Computed values

With rev-vdW-DF2//r2SCAN+rVV10, we obtain for H2 adsorbed on a full inhibitor layer of 1,2,4-triazole (bound by triazole + OH* → C2H2N3* + H2O; 3.4 per nm²) on amorphous SiO2 with 4.1 OH per nm² (1.45 nm² cell) (remark: r2SCAN+rVV10 missed its lab check on layers' densities and losses; one patch of a glass that a learned potential made; the slab has a lower form) a molecular E_ads, negative for exothermic adsorption of -0.12 eV.